Crystal; Symmetry; Method; VRH shear modulus G [GPa]; Young's modulus (Voigt–Reuss–Hill average) [GPa]; Highest Γ-point phonon frequency of the simulation cell [cm^-1]; Mixing energy relative to Ca6S5 and Ca6Se5 in the C2/m structure [meV atom⁻¹]; Hill-averaged Poisson ratio; Polycrystalline longitudinal sound velocity [km s⁻¹]
Ca6Se3S2; C2/m; MACE-MPA-0+D3(BJ) (machine-learned potential); 30.98; 75.94; 228.6; 14.29; 0.226; 5.273